Simulation summary

PET-OMat-S+D3(BJ) (machine-learned potential) predicts that Bi2Sb2S3Te3 (Cm) has a bulk modulus of 38 GPa.
GGA-PBE gives the (10-11) face of rhombohedral Sb (10.8 Å slab) a surface energy of 0.28 J/m².